compound & case & method & remark & activation energy from the adsorbed state [eV] & transition-state level, with the zero of energy at the separated reactants [eV] \\
\hline
Cl-covered m-HfO₂(1̄11) (terminal: 2.3 nm⁻², bridging: 6.9 nm⁻²) & reaction Cl* + MoOCl4 → MoOCl5* (bound by one of its O in the place of that Cl), 1.31 nm² cell & HSE06-D3(BJ)//r2SCAN+rVV10 & r2SCAN+rVV10 missed its lab check on barriers; includes the strain of a crowded layer & 0.92 & 0.08 \\